Computed values

Zr4BN2 [#12] was studied in r2SCAN, where its heat of formation equals -1.34 eV/atom.